* CaF2 (space group Fm-3m), Na on Ca's site next to a vacancy of Ca: hybrid DFT (HSE06) (remark: the host may rearrange around Na_Ca–v_Ca(0)) total magnetisation (charge state 0) 1 μB
* monoclinic ZrO2 (space group P21/c, no. 14), Si on the Zr site neighboring Al on the Zr site (Si_Zr–Al_Zr): hybrid DFT (HSE06) (remark: the host may rearrange around Al_Zr–Si_Zr(+2); another spin is within 0.1 eV) total magnetisation (charge state +2) 3 μB
* anatase TiO2 (space group I41/amd, no. 141), H interstitial defect neighboring an O vacancy (H_i–V_O): hybrid DFT (HSE06) (remark: the atom fills the vacancy) total magnetisation (charge state +1) 0 μB
* 4H-SiC (space group P63mc, no. 186), S on the C site neighboring O on the C site (S_C–O_C): hybrid DFT (HSE06) total magnetisation (charge state +2) 0 μB, total magnetisation (charge state +1) 1 μB, total magnetisation (charge state 0) 0 μB